DFT-r2SCAN predicts that the recoil ejection of S2MoF3 from the surface of MoS2 monolayer with 2.9 added F atoms/nm² (kick along the outward normal to the group S2MoF3 as a whole, which has 2 S-Mo bonds to the surface and whose S lies 3.93 Å below the highest atom, 1.40 nm² cell at 0 K) has a mean length of its S-Mo bonds to the surface (before the kick) of 2.45 Å, a mean S-Mo bond length within the group (before the kick) of 2.23 Å, a mean F-Mo bond length within the group (before the kick) of 1.88 Å, a total Bader charge of the group (before the kick) of -0.44 e, a Bader charge of the kicked S (before the kick) of -0.61 e and a mean Bader charge of the Mo bonded to it (before the kick) of 1.15 e.